Simulation summary

orthorhombic Al5PAs3Sb [Imm2], Imm2 order with 40% unlike pairs
functional: PBEsol
energy relative to the Imm2 ordering with 20% unlike pairs: -1.039 meV atom⁻¹